Computed values

According to r²SCAN with HSE06 band edges, a Mn_i center in ordered Ge0.25Si0.75 [P-4m2, tetragonal] (an ordered alloy) (remark: a lower state may be missing; this method missed its lab check) has a lowest stable charge of 0.00 e.

At the HSE06 hybrid DFT level, a Ce_Zr center in ferroelectric orthorhombic zirconium dioxide (remark: a charge may not be stable; the carriers may be the host's own; not checked against measurements) shows a lowest stable charge of -3 e.

At the r²SCAN with HSE06 band edges level, an Ir_Ta center in B-tantala shows a lowest stable charge of -2 e.

At the r²SCAN with HSE06 band edges level, interstitial Cl in rutile MgF2 [P42/mnm] (remark: a lower state may be missing; a further charge may be stable) shows a lowest stable charge of -1 e.

According to HSE06 hybrid DFT, a Be_Mo center in 2H-molybdenum disulphide [P63/mmc, hexagonal] (remark: a charge may not be stable; a further charge may be stable) has a lowest stable charge of -2 e.

At the r²SCAN+rVV10 with HSE06 band edges level, a Hf_Ga center in zinc-blende gallium antimonide (remark: a charge may not be stable; this method missed its lab check) shows a lowest stable charge of -1 e.

According to r²SCAN with HSE06 band edges, interstitial Zn in GaAl7N8 [Cm] (an ordered alloy) (remark: a charge may not be stable; a lower state may be missing) has a lowest stable charge of -2 e.

According to HSE06 hybrid DFT, Re on Sc's site in ScAl7N8 [Cm] (an ordered alloy) has a lowest stable charge of -2 e.

According to r²SCAN with HSE06 band edges, interstitial N in MgO [Fm-3m] (remark: a lower state may be missing; the guest may have taken a host atom's site; a charge may not be stable; a further charge may be stable) has a lowest stable charge of -3 e.

According to HSE06 hybrid DFT, a Sn_Y center in bixbyite yttria (on the 8a site with 6 O neighbours at a mean 2.28 Å) (remark: a charge may not be stable; the carriers may be the host's own; a further charge may be stable; this method missed its lab check) has a lowest stable charge of -3 e.

At the r²SCAN with HSE06 band edges level, a Ru_i center in alpha-aluminium fluoride [R-3c, rhombohedral] (remark: a lower state may be missing; a further charge may be stable) shows a lowest stable charge of -2 e.

At the r²SCAN with HSE06 band edges level, a Mg_i center in CuAu-ordered Ga0.5Al0.5As (an ordered alloy) (remark: a further charge may be stable; a lower state may be missing; the guest may have taken a host atom's site) shows a lowest stable charge of 0.00 e.